First-principles data

An O-site vacancy (V_O) in α-quartz germanium dioxide [P3121] (charge +1, spin 1/2, about C1 symmetry, nucleus: Ge with 4 O at 1.70 to 1.92 Å, part of the defect, 4.39 Å from the atom with the most spin) was studied in PBEsol on HSE06 geometries (remark: this charge is never the stable one), where its ⁷³Ge quadrupolar coupling constant equals -58.0 MHz and its spin density integrated over the atom's Voronoi cell equals 0.002 electrons.